Relaxed structures from a DFT study of SiF3CH3 adsorbed on Si/Ti-terminated C54-TiSi2(131) (axes a < b < c)

They can include metastable forms and reference structures, such as a clean host or a free molecule. Learned potentials proposed many of the starting structures, and made any amorphous part.

A slab (CF3H3Si49Ti24), relaxed in rev-vdW-DF2 with the first 36 atoms held:
80
Lattice="11.2998 0 0 -0.3276 9.7828 0 0 0 25" pbc="T T F"
Ti 2.534 0.134 6.02
Si -0.004 1.211 6
Si 8.731 2.317 6.04
Ti 6.192 3.394 6.02
Si 3.653 4.472 6
Si 1.088 5.578 6.04
Ti 9.849 6.655 6.02
Si 7.311 7.733 6
Si 4.746 8.839 6.04
Si 6.667 0.95 6.575
Si 4.103 2.057 6.615
Ti 1.564 3.134 6.596
Si 10.325 4.211 6.575
Si 7.76 5.317 6.615
Ti 5.221 6.395 6.596
Si 2.682 7.472 6.575
Si 0.117 8.578 6.615
Ti 8.879 9.656 6.596
Si 4.083 0.167 8.302
Si 1.518 1.274 8.342
Ti 10.279 2.351 8.322
Si 7.74 3.428 8.302
Si 5.175 4.535 8.342
Ti 2.636 5.612 8.322
Si 0.098 6.689 8.302
Si 8.832 7.796 8.342
Ti 6.294 8.873 8.322
Si 8.189 1.013 8.918
Ti 5.651 2.09 8.898
Si 3.112 3.168 8.878
Si 0.547 4.274 8.918
Ti 9.308 5.351 8.898
Si 6.769 6.428 8.878
Si 4.204 7.535 8.918
Ti 1.666 8.612 8.898
Si 10.427 9.69 8.878
Si 0.515 2.391 10.624
Si 4.171 5.651 10.622
Si 7.831 8.913 10.627
Si 5.604 0.256 10.68
Ti 3.048 1.328 10.673
Si 9.261 3.522 10.682
Ti 6.701 4.59 10.684
Si 1.617 6.785 10.685
Ti 10.36 7.854 10.688
Ti 9.73 1.043 11.202
Si 7.23 2.147 11.181
Ti 2.088 4.306 11.21
Si 10.888 5.41 11.179
Ti 5.75 7.559 11.197
Si 3.244 8.672 11.197
Si 0.958 0.004 11.293
Si 4.606 3.261 11.283
Si 8.267 6.522 11.279
Ti 7.131 0.281 12.89
Si 4.683 1.27 12.88
Si 1.976 2.46 12.945
Ti 10.79 3.549 12.891
Si 8.337 4.544 12.913
Ti 3.151 6.798 12.891
Si 0.702 7.816 12.915
Si 5.627 5.732 12.968
Si 9.29 8.995 12.973
Ti 6.207 3.258 13.449
Ti 9.87 6.528 13.441
Ti 2.557 0.014 13.515
Si 11.232 1.061 13.48
Si 8.743 2.111 13.518
Si 3.623 4.306 13.489
Si 1.101 5.378 13.52
Si 7.278 7.57 13.484
Si 4.79 8.595 13.514
F 2.699 0.309 15.686
H 1.807 3.353 16.012
F 4.476 1.914 16.606
Si 2.998 1.404 16.868
H 0.724 2.278 16.936
C 1.732 2.717 16.907
H 1.872 3.344 17.799
F 3.024 0.515 18.181

A slab (CF3H3Si49Ti24), relaxed in rev-vdW-DF2 with the first 36 atoms held:
80
Lattice="11.2998 0 0 -0.3276 9.7828 0 0 0 25" pbc="T T F"
Ti 2.534 0.134 6.02
Si -0.004 1.211 6
Si 8.731 2.317 6.04
Ti 6.192 3.394 6.02
Si 3.653 4.472 6
Si 1.088 5.578 6.04
Ti 9.849 6.655 6.02
Si 7.311 7.733 6
Si 4.746 8.839 6.04
Si 6.667 0.95 6.575
Si 4.103 2.057 6.615
Ti 1.564 3.134 6.596
Si 10.325 4.211 6.575
Si 7.76 5.317 6.615
Ti 5.221 6.395 6.596
Si 2.682 7.472 6.575
Si 0.117 8.578 6.615
Ti 8.879 9.656 6.596
Si 4.083 0.167 8.302
Si 1.518 1.274 8.342
Ti 10.279 2.351 8.322
Si 7.74 3.428 8.302
Si 5.175 4.535 8.342
Ti 2.636 5.612 8.322
Si 0.098 6.689 8.302
Si 8.832 7.796 8.342
Ti 6.294 8.873 8.322
Si 8.189 1.013 8.918
Ti 5.651 2.09 8.898
Si 3.112 3.168 8.878
Si 0.547 4.274 8.918
Ti 9.308 5.351 8.898
Si 6.769 6.428 8.878
Si 4.204 7.535 8.918
Ti 1.666 8.612 8.898
Si 10.427 9.69 8.878
Si 0.514 2.39 10.622
Si 4.173 5.652 10.627
Si 7.83 8.913 10.624
Si 5.603 0.261 10.682
Ti 3.044 1.329 10.684
Si 9.26 3.524 10.685
Ti 6.703 4.593 10.688
Si 1.619 6.778 10.68
Ti 10.363 7.85 10.673
Ti 9.73 1.045 11.21
Si 7.23 2.149 11.179
Ti 2.093 4.298 11.197
Si 10.886 5.411 11.197
Ti 5.745 7.564 11.202
Si 3.245 8.669 11.181
Si 0.949 0 11.283
Si 4.609 3.261 11.279
Si 8.273 6.526 11.293
Ti 7.133 0.288 12.892
Si 4.679 1.283 12.913
Ti 10.793 3.538 12.891
Si 8.344 4.555 12.915
Ti 3.146 6.803 12.89
Si 0.698 7.792 12.879
Si 9.291 8.982 12.945
Si 1.97 2.471 12.969
Si 5.633 5.734 12.974
Ti 6.213 3.267 13.441
Ti 2.221 9.78 13.449
Si -0.034 1.045 13.488
Si 8.743 2.117 13.52
Si 3.621 4.309 13.484
Si 1.132 5.333 13.514
Ti 9.871 6.536 13.514
Si 7.247 7.582 13.48
Si 4.758 8.633 13.518
F 10.015 6.831 15.686
H 9.453 0.089 16.012
F 0.501 8.433 16.595
Si 10.323 7.926 16.866
C 9.059 9.239 16.911
H 8.051 8.801 16.952
H 9.536 0.088 17.799
F 10.356 7.037 18.179

A slab (CF3H3Si49Ti24), relaxed in rev-vdW-DF2 with the first 36 atoms held:
80
Lattice="11.2998 0 0 -0.3276 9.7828 0 0 0 25" pbc="T T F"
Ti 2.534 0.134 6.02
Si -0.004 1.211 6
Si 8.731 2.317 6.04
Ti 6.192 3.394 6.02
Si 3.653 4.472 6
Si 1.088 5.578 6.04
Ti 9.849 6.655 6.02
Si 7.311 7.733 6
Si 4.746 8.839 6.04
Si 6.667 0.95 6.575
Si 4.103 2.057 6.615
Ti 1.564 3.134 6.596
Si 10.325 4.211 6.575
Si 7.76 5.317 6.615
Ti 5.221 6.395 6.596
Si 2.682 7.472 6.575
Si 0.117 8.578 6.615
Ti 8.879 9.656 6.596
Si 4.083 0.167 8.302
Si 1.518 1.274 8.342
Ti 10.279 2.351 8.322
Si 7.74 3.428 8.302
Si 5.175 4.535 8.342
Ti 2.636 5.612 8.322
Si 0.098 6.689 8.302
Si 8.832 7.796 8.342
Ti 6.294 8.873 8.322
Si 8.189 1.013 8.918
Ti 5.651 2.09 8.898
Si 3.112 3.168 8.878
Si 0.547 4.274 8.918
Ti 9.308 5.351 8.898
Si 6.769 6.428 8.878
Si 4.204 7.535 8.918
Ti 1.666 8.612 8.898
Si 10.427 9.69 8.878
Si 0.516 2.391 10.627
Si 4.172 5.652 10.624
Si 7.829 8.912 10.622
Si 5.602 0.263 10.685
Ti 3.045 1.332 10.688
Si 9.261 3.517 10.679
Ti 6.705 4.589 10.673
Si 1.618 6.783 10.682
Ti 10.358 7.851 10.684
Ti 9.735 1.037 11.197
Si 7.229 2.15 11.197
Ti 2.087 4.304 11.202
Si 10.887 5.408 11.181
Ti 5.745 7.567 11.21
Si 3.245 8.671 11.179
Si 0.952 0 11.279
Si 4.615 3.265 11.292
Si 8.263 6.522 11.284
Ti 7.136 0.276 12.891
Si 4.686 1.294 12.915
Ti 10.788 3.542 12.89
Si 8.341 4.531 12.879
Si 5.634 5.72 12.945
Ti 3.148 6.81 12.892
Si 0.694 7.805 12.913
Si 1.975 2.474 12.973
Si 9.284 8.993 12.968
Ti 2.555 0.006 13.441
Ti 9.864 6.519 13.449
Si 11.263 1.048 13.484
Si 8.775 2.072 13.514
Ti 6.214 3.274 13.514
Si 3.589 4.322 13.479
Si 1.101 5.372 13.518
Si 7.281 7.567 13.489
Si 4.757 8.64 13.52
F 6.356 3.566 15.685
H 5.429 6.59 16.003
F 8.126 5.187 16.592
Si 6.653 4.664 16.864
C 5.375 5.964 16.907
H 4.373 5.515 16.958
H 5.523 6.605 17.789
F 6.696 3.776 18.177

A slab (CF3H3Si49Ti24), relaxed in rev-vdW-DF2 with the first 36 atoms held:
80
Lattice="11.2998 0 0 -0.3276 9.7828 0 0 0 25" pbc="T T F"
Ti 2.534 0.134 6.02
Si -0.004 1.211 6
Si 8.731 2.317 6.04
Ti 6.192 3.394 6.02
Si 3.653 4.472 6
Si 1.088 5.578 6.04
Ti 9.849 6.655 6.02
Si 7.311 7.733 6
Si 4.746 8.839 6.04
Si 6.667 0.95 6.575
Si 4.103 2.057 6.615
Ti 1.564 3.134 6.596
Si 10.325 4.211 6.575
Si 7.76 5.317 6.615
Ti 5.221 6.395 6.596
Si 2.682 7.472 6.575
Si 0.117 8.578 6.615
Ti 8.879 9.656 6.596
Si 4.083 0.167 8.302
Si 1.518 1.274 8.342
Ti 10.279 2.351 8.322
Si 7.74 3.428 8.302
Si 5.175 4.535 8.342
Ti 2.636 5.612 8.322
Si 0.098 6.689 8.302
Si 8.832 7.796 8.342
Ti 6.294 8.873 8.322
Si 8.189 1.013 8.918
Ti 5.651 2.09 8.898
Si 3.112 3.168 8.878
Si 0.547 4.274 8.918
Ti 9.308 5.351 8.898
Si 6.769 6.428 8.878
Si 4.204 7.535 8.918
Ti 1.666 8.612 8.898
Si 10.427 9.69 8.878
Si 0.516 2.391 10.623
Si 4.171 5.65 10.622
Si 7.83 8.913 10.627
Si 5.602 0.258 10.682
Ti 3.048 1.329 10.675
Si 9.261 3.521 10.681
Ti 6.701 4.59 10.684
Si 1.617 6.784 10.684
Ti 10.36 7.854 10.685
Ti 9.73 1.043 11.201
Si 7.23 2.146 11.178
Ti 2.089 4.305 11.214
Si 10.887 5.412 11.18
Ti 5.75 7.559 11.195
Si 3.244 8.672 11.197
Si 0.96 0.002 11.291
Si 4.605 3.261 11.285
Si 8.267 6.523 11.279
Ti 7.13 0.283 12.892
Si 4.682 1.271 12.895
Ti 10.791 3.549 12.888
Si 8.339 4.547 12.912
Ti 3.15 6.797 12.89
Si 0.7 7.813 12.909
Si 1.975 2.46 12.951
Si 5.625 5.733 12.966
Si 9.289 8.994 12.972
Ti 6.21 3.26 13.44
Ti 9.87 6.529 13.445
Ti 2.552 0.009 13.515
Si 11.229 1.059 13.469
Si 8.743 2.114 13.517
Si 3.627 4.305 13.5
Si 1.098 5.377 13.522
Si 7.275 7.57 13.484
Si 4.786 8.596 13.512
F 2.568 0.174 15.691
H 0.619 2.663 16.165
H 2.309 3.115 16.495
C 1.451 2.54 16.875
Si 1.881 0.777 17.053
F 0.324 9.603 17.336
H 1.151 2.952 17.85
F 2.979 0.503 18.163
